MACE-MPA-0 (machine-learned potential) predicts that MgCa₂S₃ in Immm has a formation energy per atom of -1.88 eV per atom. MACE-MPA-0 (machine-learned potential) gives KAgAcScSe₄ in P2/m a Hill shear modulus of 15.76 GPa, a VRH Young's modulus of 41.77 GPa, a Γ-point frequency of the computational cell's topmost phonon branch of 212.0 1/cm, a polycrystalline Poisson's ratio ν (Hill average) of 0.326, a polycrystalline longitudinal sound velocity of 3.339 km s⁻¹ and a polycrystalline shear wave velocity of 1.698 km s⁻¹. PET-MAD-S 1.6 (machine-learned potential) gives Ta₂MoGa in P4/mmm a volume per atom of 16.5 Å³ per atom. r2SCAN+rVV10 gives FeAuF₆ in R3̄ ((101̄0)-plane biaxial strain: +1.6%, cell clamped out of plane) a total magnetic moment per atom of 0.38 μ_B/atom. PET-OMAD-S (machine-learned potential) predicts that BiInSb₂Se₆ in Imm2 has a volume per atom of 25.5 Å³ per atom. PBEsol predicts that NaBaAgSnS₄ in I4̄ (at 1 GPa) has a volume per atom of 24.3 Å³ per atom. SOGGA11 predicts that ScTiAg₄Al₂ in P4/mmm has an electronic density of states near the Fermi level (within about 0.2 eV) of 0.367 states/eV per atom. vdW-DF-cx predicts that Nb₄VN₅ in Amm2 has a volume per atom of 10.3 Å³ per atom.